•N≡Ga3 center near the Si$_{3}$N$_{4}$ interface with polar GaN surfaces, 0.8 Å into the GaN from interface 2, the N face, (000-1), of GaN against Si3N4, total charge 0, reaction: N• + H2 → N-H + H; DFT (r2SCAN) (remark: one path at one site in one model; the released atom ends up bonded, not free; the reactants have a lower arrangement; only H's modes are counted; not checked against measurements); vibrational zero-point term in the forward activation barrier for ¹H -0.083 eV; zero-point correction to the forward migration or reaction barrier for ²H -0.058 eV; ZPVE correction to the reverse reaction barrier with H -0.301 eV; ZPE(transition state) − ZPE(final state) for deuterium -0.213 eV; ZPE(final state) − ZPE(initial state), H isotope 0.218 eV; zero-point energy correction to the reaction energy, with deuterium 0.155 eV
trivalent carbon defect bonded to three silicon atoms near the interface of SiO$_{2}$ on the polar faces of 4H-SiC, 0.8 Å into the 4H-SiC from interface 2, the C face, (000-1), of 4H-SiC against SiO2, total charge 0, reaction: C• + H2O → C-OH + H; DFT (r2SCAN) (remark: one path at one site in one model; the released atom ends up bonded, not free; an end point may not be fully relaxed; the path dips below its start; only H's modes are counted; not checked against measurements); vibrational zero-point term in the forward activation barrier for ¹H -0.240 eV; zero-point correction to the forward migration or reaction barrier for ²H -0.170 eV; ZPVE correction to the reverse reaction barrier with H -0.185 eV; ZPE(transition state) − ZPE(final state) for deuterium -0.131 eV; ZPE(final state) − ZPE(initial state), H isotope -0.055 eV; zero-point energy correction to the reaction energy, with deuterium -0.039 eV